Simulation summary

Formula, Space group, Case, Method, Remark, ¹⁷O A-tensor eigenvalue of smallest magnitude [MHz], ¹⁷O principal hyperfine coupling constant (middle by magnitude) [MHz], ¹⁷O A-tensor eigenvalue of largest magnitude [MHz], Core contribution to the ¹⁷O Fermi contact term [MHz]
hafnon (hafnium silicate), -, "Y at the Hf position neighboring an O monovacancy, charge 0, spin 1/2, about Cs symmetry, nucleus: O with 1 Si at 1.62 Å and 2 Hf at 2.13 to 2.29 Å, 1.62 Å from the atom with the most spin, mean of 2 alike", HSE06, this charge is never the stable one, -21.5, -22.1, -51.0, 7.45
hafnium oxide (HfO2), Pca2_1, "N at the O position neighboring Sc at the Hf position, charge +1, spin 1/2, on the O site with 3 Hf at a mean 2.10 Å, about C1 symmetry, nucleus: O with 3 Hf at 2.04 to 2.13 Å, 2.56 Å from the atom with the most spin", HSE06, the electron may be partly the host's own, -4.29, -4.64, -19.9, 4.06
corundum (alumina), -, "Ga at the Al position neighboring Mg at the Al position, charge 0, spin 1/2, about C1 symmetry, nucleus: O with 3 Al at 1.86 to 1.95 Å and 1 Ga at 2.08 Å, 2.54 Å from the atom with the most spin", HSE06, -, 1.98, 2.17, -25.3, 7.29
ordered Hf0.5Zr0.5O2, Pc, "Mg at the Hf position neighboring W at the Hf position, polar orthorhombic phase, Hf and Zr in alternate (001) planes, charge +1, spin 1/2, about C1 symmetry, nucleus: O with 2 Zr at 2.04 to 2.12 Å and 1 Hf at 2.16 Å, 2.8 Å from the atom with the most spin", HSE06, -, -0.91, -1.02, -14.1, 3.44
rutile germanium dioxide, -, "N at the O position neighboring Si at the Ge position, charge 0, spin 1/2, about C2v symmetry, nucleus: O with 3 Ge at 1.87 to 1.90 Å, 2.88 Å from the atom with the most spin, mean of 2 alike", HSE06, -, 2.25, 2.70, 3.31, -0.43